Computed values

r2SCAN on r2SCAN+rVV10 geometries run on freestanding ZrO₂ membrane with (101) faces and 6 cation layers, derived from the tetragonal P42/nmc polymorph, hkl for a 3.6 × 3.6 × 5.2 Å cell, adsorbate-free, 1 Zr → Ca substitution + 1 O vacancy per 45 Å² cell, Ca in cation layer 2 (surface = 1) (remark: the same calculation in r2SCAN+rVV10 missed its lab check; the doped film is only metastable with the dopants in the middle; includes a rearrangement of a face with the dopants in the middle) finished: segregation energy from the film's middle (negative if favorable) = -0.819 eV per Ca